| compound | case | method | remark | EB(Al 2p3/2) (EF = 0, calibrated to one experimental line) [eV] |
|---|---|---|---|---|
| pristine NiAl(110) | surface Al atom (bonded to 6 Ni and 2 Al, and to Cl of the adsorbate; 0.2 Å above the adsorbate-free surface's top heavy atom; one of 2 alike) beside intact adsorbed InCl3, coverage 1.08 per nm² | r2SCAN ΔSCF on r2SCAN+rVV10 geometries | its lab check passed, but had no case like this; its calibration, in a metal, may not carry over | 72.90 |